First-principles data

PBEsol+DMFT predicts that the (101) surface plane of tetragonal ordered TiIn0.8Al0.2 in No. 123 (5.8 Å slab) has a computed bandgap of 0.00 eV.